Computed values

At the HSE06 level, Rb3V2F7 [I4/mmm] shows a magnitude of the largest V magnetic moment within atomic spheres of 2.27 μB.
According to HSE06, NiSb(PO4)2 [P2_1/m] has a magnitude of the largest Ni magnetic moment within atomic spheres of 1.73 μB, a magnitude of the largest Sb magnetic moment within atomic spheres of 0.14 μB and a magnitude of the largest O magnetic moment within atomic spheres of 0.11 μB.
At the HSE06 level, K2CrBr6 [Fm-3m] shows a magnitude of the largest Cr magnetic moment within atomic spheres of 2.88 μB.
At the HSE06 level, SrMo(PO4)2 [P-1] shows a magnitude of the largest Mo magnetic moment within atomic spheres of 1.06 μB.